First-principles data

According to RPBE on r2SCAN+rVV10 geometries, a short-circuited TiN(111)/Al₀.₆₇Sc₀.₃₃N(0001)/TiN(111) capacitor with a wurtzite film and Ti-terminated electrodes (8 cation planes thick, ordered alloy with zigzag chains of the rarer cation, rock-salt TiN strained to fit the film, single domain, with Al in place of the metal of the electrode's first plane at its top interface, polarized away from the top interface) (remark: not checked against measurements; the electrode is strained by up to 5.6%; an interface reacted) has a shift in the top-interface electron SBH from the unmodified interface's of -0.17 eV. At the LDA on r2SCAN+rVV10 geometries level, the short-circuited Mo(110)/Pca2_1-Hf₀.₅Zr₀.₅O₂(001)/Mo(110) heterostructure (8 cation planes, ordered alloy film, bcc Mo strained in-plane to the film, monodomain with abrupt interfaces, P from cubic fluorite, top electrode's first atomic layer swapped entirely for Pt, up-polarized (toward the top interface)) (remark: not checked against measurements; an electrode reconstructed) shows a shift in the top-interface electron SBH from the unmodified interface's of 1.60 eV.